DFT results

r2SCAN run on PdSi9 (P-3m1) finished: net magnetic moment μ = 0.00 μ_B/atom
r2SCAN run on Cu2BeSiTe4 (I-4) finished: ρ = 5.59 g/cc, formation energy ΔEcp relative to the most competing phases = 8 meV per atom, cohesive energy = 3.37 eV/atom
r2SCAN+rVV10 run on Sc2Si2Te3S3 (P1) finished: E_f = -1.07 eV/atom
r2SCAN run on K2HgGeS4 (I-42m) finished: bulk modulus = 28 GPa
HSE06 run on Pb2HfSnO6 (R3) finished: theoretical lowest direct bandgap = 4.15 eV, theoretical electronic band gap Eg with SOC included = 3.88 eV, ρ = 9.60 g/cc
r2SCAN run on NaSbTe3O12·H2O (P1) finished: E_f = -1.20 eV/atom
r2SCAN+U run on LiNi8Ga3O16 (C2) finished: modulus of rigidity = 71 GPa, modulus of elasticity in tension = 188 GPa
RPBE run on SrMg2N2(01-11) (P-3m1) finished: E_ads(H) from RPBE = -0.18 eV
r2SCAN+rVV10 run on CsZr4N5(100) (Cmmm) finished: workfunction = 1.95 eV
r2SCAN run on Ba6Ge5N2 (Pmmn) finished: atomic volume = 29.5 Å3/atom
r2SCAN+rVV10 run on V4Re2Si4O25 (P-1) finished: ρ = 3.48 g/cc, formation energy ΔEcp relative to the most competing phases = 56 meV per atom, cohesive energy = 6.02 eV/atom
RPBE run on Ti2In5 (P4/mbm), (201) surface, slab: large finished: E_ads(H) from RPBE = -0.09 eV
r2SCAN run on Mg8Ni7RuRh8In8 (I-4m2), (100) surface, no spin finished: surface formation energy = 1.50 J/m²
a fit to the RPA's screening (on r2SCAN's bands) run on ZnSiN2 (I-42d) finished: screening wavenumber = 1.47 Å⁻¹
r2SCAN run on NaIr5Zn2Al2As (I4/mmm) finished: atomic volume = 15.1 Å3/atom
r2SCAN run on Sc2Hf5Nb3C10 (P21/m) finished: theoretical electronic band gap = 0.00 eV